Compound	Symmetry	Theory	Volume [Å³/atom]
Ta4Pt4Si3Ge	Cm	r²SCAN+SOC	16